Calculated properties

## amorphous In-Ga oxide (In:Ga = 2:1), O atom (bonded to 3 In and 1 Ga; 3.73 Å from the defect) at an O vacancy (charge +2; the missing O was bonded to 1 In and 2 Ga; nearest metals Ga at 2.1 Å, In at 2.2 Å, Ga at 2.6 Å, Ga at 2.8 Å and In at 3.6 Å)
r2SCAN results
remark: not checked against measurements; a learned potential made the glass; includes a lasting rearrangement of the glass; without the cell's charged background, about 0.2 eV higher per unit of positive charge; with the core hole its sign may differ
initial-state O 1s binding-energy shift (relative to its element's mean in the defect-free film): -0.02 eV
initial-state O 1s binding-energy shift (relative to the same atom without the defect): 0.29 eV

## partially F-terminated AlN(0001) (three F to every four top Al atoms), surface Al atom (bonded to 3 N and F; 1.8 Å below the adsorbate-free surface's top heavy atom) beside intact adsorbed acetic acid, coverage 1.00 per nm²
PBEsol ΔSCF on r2SCAN+rVV10 geometries results
remark: its lab check passed, but had no case like this; the slab has an unscreened polarization field; the slab's own field lowers the top's lines by roughly 0.55 eV against the substrate's; a bond of the surface opens
core-level Al 2p3/2 binding-energy shift (relative to the substrate's own line): 0.84 eV

## amorphous Ga-Zn oxide (Ga:Zn = 2:1), Zn atom (bonded to 4 O; 2.54 Å from the defect) at interstitial H (charge +1; as a hydroxyl; nearest metals Zn at 2.4 Å, Zn at 2.5 Å, Ga at 2.6 Å, Zn at 2.7 Å and Ga at 3.0 Å)
r2SCAN results
remark: not checked against measurements; a learned potential made the glass; includes a lasting rearrangement of the glass; without the cell's charged background, about 0.2 eV higher per unit of positive charge; with the core hole its sign may differ
initial-state Zn 1s binding-energy shift (relative to its element's mean in the defect-free film): -0.16 eV
initial-state Zn 1s binding-energy shift (relative to the same atom without the defect): -0.02 eV

## 3C-SiC, S_C, charge +1, 1 unpaired electron, no free-carrier scattering, 1e20 defects/cm³
PBEsol (partly with r2SCAN force constants) + T-matrix and Boltzmann transport results
remark: the same calculation in r2SCAN missed its lab check on dopants that give free carriers; the defect's scattering is probably a little low; leaves out scattering by the defect's spin or reorientation; may not be converged in the phonon mesh
lattice thermal conductivity at 300 K (with only the defect's force-constant change): 325 W/(m K)

## monoclinic (P21/c) Hf0.5Zr0.5O2 with La on 6.25% of the cation sites, Y on 6.25% of the cation sites and compensating vacancies on 3.12% of the O sites, stress-free, one quasi-random Hf14Zr14La2Y2O62 cell
r2SCAN+rVV10 results
mean Born effective charge of La: 4.26 e
mean Born effective charge of Hf: 5.15 e
mean Born effective charge of Zr: 5.19 e
mean Born effective charge of Y: 4.00 e
mean Born effective charge of O: -2.60 e

## wurtzite GaN, Sc_Ga-N_i, net spin 1 μB at charge 0 and 0 μB at charge -1
HISS results
remark: such values missed their lab check
vertical emission energy if radiative (electron capture at charge 0): 0.30 eV
vertical photoionization energy (electron release from charge -1): 2.30 eV
vertical emission energy if radiative (hole capture at charge -1): 1.76 eV
vertical photoionization energy (hole release from charge 0): 3.76 eV

## HfCl2(O2CH) + Cl⁻ channel of DEA to gaseous HfCl3(O2CH)
CCSD(T)//ωB97X-D3(BJ) results
remark: not checked against measurements
thermochemical threshold energy at 0 K: 1.66 eV

## clean (111) surface of aluminum, O atom (in CO; bonded to C; O-C 1.21 Å) of the adsorbed product of the step Co(C5H5)(CO)* → Co(C5H5)* + CO* (earlier: CoCp(CO)2 dissociates at its bond to CO), coverage 0.91 per nm²
r2SCAN ΔSCF on r2SCAN+rVV10 geometries results
remark: not checked against measurements; the product may have lower forms
core-level O 1s binding-energy shift (relative to O bonded to C in gaseous CoCp(CO)2, after adding the adsorbate-free surface's work function): -4.79 eV
initial-state part of the O 1s shift (relative to O bonded to C in gaseous CoCp(CO)2, after adding the adsorbate-free surface's work function): -1.10 eV
final-state (screening) part of the O 1s shift (relative to O bonded to C in gaseous CoCp(CO)2, after adding the adsorbate-free surface's work function): -3.69 eV

## amorphous oxide with a metal composition of In:Ga:Zn = 2:1:1, O atom (bonded to 4 In; 3.47 Å from the defect) at two interstitial H from a split H2 (charge 0; as one H on metal and a hydroxyl; the metals nearest to either H are In at 1.7 Å, Zn at 2.5 Å, Ga at 2.6 Å, In at 2.6 Å and Ga at 3.0 Å)
LAK on r2SCAN geometries results
remark: such values missed their lab check; a learned potential made the glass; the structure isn't a minimum in HSE06; the sign means little, as η is near 1
quadrupole coupling C_Q of ¹⁷O: -2.40 MHz

## the aqueous cleavage of the Si-N bond of Si(OH)F2-NHSiH3 (a cluster model of silicon nitride) by H3PO4 with H3O⁺, 3 further explicit waters, etchant at 1 mol/L, its parts already together, an alternative to the lowest path found, associative path
r2SCAN-D4/SMD//B3LYP-D4 results
remark: this method missed its lab check; rough, as a constrained structure stands in for a saddle; ωB97M-V's Si-N barriers are far below those from measured etch rates
Gibbs energy barrier at 25 °C (largest rise from the reactants or any minimum reached first): 51.4 kJ/mol

## zircon (ZrSiO4), Va_Zr-H_i, charge -3, atom: Zr with 8 O at 1.98 to 2.44 Å, 3.5 Å from the defect
r2SCAN ΔSCF results
remark: such values missed their lab check, which had only other elements
core-level Zr 3d binding-energy shift (relative to the perfect crystal): -1.18 eV
initial-state part of the Zr 3d shift (relative to the perfect crystal): -1.25 eV
final-state (screening) part of the Zr 3d shift (relative to the perfect crystal): 0.07 eV

## ordered Ga0.25Al0.75P in P-43m, Ca_Al, an ordered alloy, with the pure elements as reservoirs
HSE06 results
remark: not converged with the cell's size; not checked against measurements
formation energy with Fermi level at valence band top (charge 0): 2.02 eV

## monoclinic HfO2 in P21/c, Co_Hf, in the growth that favours it most, with chemical potentials relative to the elements of -1.77 eV for Co and -9.21 eV for Hf
r2SCAN with HSE06 band edges results
remark: an unsure finite-size correction; not checked against measurements
formation energy with Fermi level at valence band top (charge -5): 23.89 eV

## adlayer of cod on Al/Cu-terminated η2-CuAl(001) (axes b < c < a), 1.23 nm² cell, cod: 1,5-cyclooctadiene
RPBE//rev-vdW-DF2 results
remark: not checked against measurements
mean adsorption energy per adsorbate (negative if bound) (0.8 per nm²): -0.27 eV
mean adsorption energy per adsorbate (negative if bound) (1.6 per nm²): -0.14 eV
mean adsorption energy per adsorbate (negative if bound) (2.4 per nm²): -0.02 eV

## reaction 1/2 [Al(N(CH3)2)3]2(g) + 1/4 [CuCl]4(g) → Cu(s) + Al(N(CH3)2)2Cl(g) + CH3NCH2(g) + 1/2 H2(g)
ωB97M(2) with measured sublimation enthalpies results
remark: the same calculation in ωB97M-V missed its lab check
reaction enthalpy at 298 K: 1.47 eV

## (10-10)-oriented β-Si3N4 with surface concentrations of 4.5 × 10¹⁴ NH2/cm² and 4.5 × 10¹⁴ NH/cm², N atom (bonded to 2 C and Hf; one of 4 alike) of intact adsorbed Hf(NMe2)4, coverage 0.76 per nm²
r2SCAN+rVV10 results
bond length N-C: 1.45 Å
bond length N-Hf: 2.08 Å
height above the adsorbate-free surface's top heavy atom: 3.0 Å

## TiSi in Pnma, Sb_i
PBEsol on r2SCAN geometries results
remark: not checked against measurements; it pushes an atom of Si off its site
solution energy (against bulk Sb): 5.54 eV

## B_i migration along the (110) twin boundary of MnP-structure NiSi
r2SCAN results
remark: not checked against measurements; the defect's lowest form includes an antisite, and might come apart; some host atoms leave their sites in the lowest form
segregation energy from the same defect in bulk NiSi (negative if bound): -0.56 eV

## aqueous cleavage of the Si-O bond of Si(OPO(OH)2)(OSiH3)2-OSiH3 (a cluster model of SiO2) by H3PO4, 3 further explicit waters, etchant at 1 mol/L, associative path
ωB97M-V/C-PCM//B3LYP-D4 results
remark: this method missed its lab check
Gibbs energy of the reactant complex relative to the separated reactants (25 °C): -14.6 kJ/mol

## (1-102)-oriented α-Al2O3 with a hydroxylated surface (4.1 terminal and 4.1 bridging OH sites/nm²), band of the bend of OH bonded to three Al (the lower in wavenumber of 2 such; 4 modes per cell) at the reacting site before the step O-H* + HfCl4 → O-HfCl3* + HCl, 1.2 nm² cell
r2SCAN+rVV10 results
remark: such values missed their lab check in r2SCAN+rVV10
harmonic wavenumber (intensity-weighted mean): 1109 cm-1
harmonic wavenumber with D in place of H: 801 cm-1

## TaN in P-6m2, V_N–I complex, I next to 6 Ta and 8 N, including the vacancy's formation, I taken from HI with release of H2, removed N referred to the pure element
r2SCAN results
remark: not checked against measurements; the small cell strains the trapped impurity, raising its energy
solution energy (without zero-point energy): 12.88 eV
solution energy (with zero-point energy): 12.93 eV

## Si in Fd-3m, positive (interstitial-type) Frank partial with an Au interstitial, Burgers vector 1/3⟨111⟩, line along ⟨110⟩, fault plane (111), core structure: 5/7 ring, with every atom fourfold, one defect per 15.4 Å of line
r2SCAN results
remark: this method missed its lab check
binding energy to the dislocation (positive if they attract, charge +1): 2.05 eV
binding energy to the dislocation (positive if they attract, charge 0): 2.38 eV

## I abstraction from CH3CH2I* forming C2H5* and I* on Ru(0001) functionalized with 2.5 acac per nm², 1.59 nm² cell, acac: acetylacetonate
harmonic transition-state theory on optB88-vdW//rev-vdW-DF2 results
remark: the same calculation in rev-vdW-DF2 missed its lab check on clean surfaces' barriers
log10 of the forward rate constant in s⁻¹ (200 °C): 9.0
log10 of the forward rate constant in s⁻¹ (300 °C): 9.7
log10 of the forward rate constant in s⁻¹ (400 °C): 10.2
log10 of the backward rate constant in s⁻¹ (300 °C, per site at unit coverages): 0.5

## Ga2O3 (amorphous), O atom (neighbours Ga at 1.85 Å (which has 4 O), Ga at 1.87 Å (4 O), Ga at 1.95 Å (5 O); 3.12 Å from the defect) at an O vacancy (charge 0; the missing O was bonded to 3 Ga; nearest metals Ga at 1.6 Å, Ga at 1.7 Å, Ga at 1.8 Å, Ga at 3.2 Å and Ga at 3.4 Å)
r2SCAN ΔSCF results
remark: not checked against measurements; a learned potential made the glass
core-level O 1s binding-energy shift (relative to its element's mean in the defect-free film): 0.00 eV

## amorphous In-Zn mixed oxide with a molar In-to-Zn ratio of 1:2, O atom (bonded to 1 In and 3 Zn; 3.93 Å from the defect) at an O vacancy holding two H (charge +2; as one H on metal and a hydroxyl; the missing O was bonded to 1 In and 3 Zn; nearest metals Zn at 1.9 Å, Zn at 2.0 Å, In at 2.2 Å, Zn at 2.2 Å and Zn at 2.8 Å)
r2SCAN results
remark: not checked against measurements; a learned potential made the glass; without the cell's charged background, about 0.2 eV higher per unit of positive charge; with the core hole its sign may differ
initial-state O 1s binding-energy shift (relative to its element's mean in the defect-free film): 0.00 eV
initial-state O 1s binding-energy shift (relative to the same atom without the defect): 0.11 eV

## SiMe3(NMe2) adsorbed on bare WC(0001), ending in W, coverage 1.14 per nm², intact
rev-vdW-DF2 results
remark: the same calculation in r2SCAN+rVV10 missed its lab check; at best metastable, as a reacted form is lower in r2SCAN+rVV10
adsorption energy (negative if bound): -1.15 eV

## amorphous In-Zn mixed oxide with a molar In-to-Zn ratio of 1:3, Zn atom (bonded to 4 O; 3.24 Å from the defect) (the higher in coupling of 2 such) at an O vacancy with one H 2.2 Å away (charge -1; as H on metal; the missing O was bonded to 1 In and 3 Zn; the metals nearest to the vacant site are Zn at 1.6 Å, In at 1.9 Å, Zn at 2.1 Å, Zn at 2.2 Å and Zn at 3.2 Å)
LAK on r2SCAN geometries results
remark: such values missed their lab check; a learned potential made the glass; the structure isn't a minimum in HSE06; it may ionize in a larger cell; metals trap two of the electrons, and in HSE06 such forms are almost never as stable as charge +1
quadrupole coupling C_Q of ⁶⁷Zn: -18.7 MHz

## ScAl3 in Pm-3m, randomly located fluorine interstitial defects (F_i), 12.0 per 100 lattice sites, atoms at rest, averaged over directions
r2SCAN + Kubo-Greenwood on PBEsol geometries results
remark: not checked against measurements; the interstitials may not be on their most stable site; not fully relaxed
residual resistivity: 125 μΩ cm
residual resistivity per defect concentration: 10 μΩ cm per % of sites

## the reaction AlCl3* → AlCl2* + Cl* on Al/Ir-terminated IrAl(110) precovered with 3.9 Al per nm², 1.02 nm² cell
rev-vdW-DF2 results
Al-Cl distance in the transition state (breaking bond): 2.63 Å
magnitude of the transition state's imaginary frequency (rigid slab): 95 cm-1
net Bader charge on the adsorbate in the transition state: -1.28 e
zero-point correction to the forward barrier: -0.03 eV

## AlAs:Te (F-43m, N_Te = 3.4×10²⁰ cm⁻³, 1.56% of As sites), periodic array of neutral dopants, at the undoped r2SCAN lattice, no spin-orbit coupling
HSE06 on r2SCAN geometries results
remark: this method missed its lab check
computed change in the band gap (undoped host with as many electrons in jellium): -0.023 eV
optical effective mass (undoped host with as many electrons in jellium): 0.362 m_e
unscreened plasma energy (undoped host with as many electrons in jellium): 1.14 eV

## ordered Mg0.75Cd0.25Te in P-43m, C_Mg, an ordered alloy
r2SCAN+rVV10 results
Bader charge of the C atom (defect charge +2): -0.82 e
Bader charge of the C atom (defect charge +1): -0.65 e
Bader charge of the C atom (defect charge 0): -0.45 e
Bader charge of the C atom (defect charge -1): -1.10 e
Bader charge of the C atom (defect charge -2): -1.41 e
Bader charge of the C atom (defect charge -3): -1.59 e

## amorphous oxide with a metal composition of In:Ga:Zn = 3:1:1, Zn atom (with a share of the trapped electrons; neighbours O at 2.07, 2.18, 2.26 and 2.38 Å; nearest metal In at 2.68 Å; 5.28 Å from the defect) at interstitial H (charge -1; as a hydroxyl; nearest metals In at 2.3 Å, Zn at 2.3 Å, Zn at 2.6 Å, In at 2.7 Å and In at 2.8 Å)
HSE06 on r2SCAN geometries results
remark: such values missed their lab check; a learned potential made the glass; it may ionize in a larger cell; metals trap two of the electrons, and in HSE06 such forms are almost never as stable as charge +1
quadrupole coupling C_Q of ⁶⁷Zn: -14.4 MHz
field-gradient asymmetry η: 0.70